MACE-MPA-0 (machine-learned potential) run on EuPtAlGe2 [Imm2] finished: lowest ω_opt(Γ) (< 0 if imaginary) = 65.80 cm^-1
PET-OMAD-S (machine-learned potential) run on MoSe2, free-standing 2D crystal, uniaxially strained in-plane by +0.5%, normal to a shortest lattice vector finished: lowest ω_opt(Γ) (< 0 if imaginary) = 162.2 cm^-1
DFT-PBEsol run on CuAlTe2 [P3m1], +1% equibiaxial strain in (0001), other strain components zero finished: lowest ω_opt(Γ) (< 0 if imaginary) = 34.39 cm^-1
PET-OMAD-S (machine-learned potential) run on hexagonal diamond Si [P63/mmc], -0.5% biaxial strain in the (10-10) plane finished: lowest ω_opt(Γ) (< 0 if imaginary) = 81.24 cm^-1
optB88-vdW run on Sb2Te3 [R-3m], (0001) in-plane biaxial strain of -1% finished: lowest ω_opt(Γ) (< 0 if imaginary) = 48.94 cm^-1
PET-OMat-S (machine-learned potential) run on SnS2, free-standing 2D crystal finished: lowest ω_opt(Γ) (< 0 if imaginary) = 187.4 cm^-1
rev-vdW-DF2 run on ordered W0.5Mo0.5Se2 [P-6m2], (0001) in-plane biaxial strain of +2% finished: lowest ω_opt(Γ) (< 0 if imaginary) = 23.97 cm^-1
MACE-MPA-0+D3(BJ) (machine-learned potential) run on ferroelectric NaNO2, uniaxial strain ∥ [001]: +1.6% finished: lowest ω_opt(Γ) (< 0 if imaginary) = 135.0 cm^-1